low-density a-InGaZnO4 (ρ = 5.53 g/cm³), Ga atom (bonded to 4 O; 2.33 Å from the defect) at an O vacancy (charge +2; the missing O was bonded to 1 Ga and 2 Zn; nearest metals Zn at 2.3 Å, Ga at 2.3 Å, Ga at 3.0 Å, Zn at 3.2 Å and Ga at 3.8 Å) by DFT-r2SCAN (remark: not checked against measurements; a learned potential made the glass; includes a lasting rearrangement of the glass; without the cell's charged background, about 0.2 eV higher per unit of positive charge; with the core hole its sign may differ) -> initial-state chemical shift of the Ga 1s binding energy from its mean in the defect-free film 0.29 eV, Ga 1s BE shift (initial state only, same atom, defective minus pristine) 0.44 eV